DFT results

Task: estimate the r2SCAN+rVV10 result for one Pb atom on suspended single-layer 1T-TiS2 with a closest-spaced pair of V_S, one per face (at the relaxed adatom position).
Answer: Bader charge of Pb 0.51 e, Hirshfeld spin moment of Pb 0.03 μ_B, spin moment of the whole cell (N↑ − N↓) 4 μ_B, shortest Pb-S distance 2.78 Å and shortest Pb-Ti distance 3.06 Å